At the rev-vdW-DF2 level, NbWV$_{2}$S$_{5}$Te$_{3}$ in Pm shows a density of states within about 0.4 eV of the Fermi level of 0.635 states/eV per atom, a spin polarisation near the Fermi level of -6.44 %, a largest spin moment on one atom of 0.761 μB and an energy of mixing from W2V2S5Te3 and Nb2V2S5Te3 in the Pm structure of 4.039 meV/atom.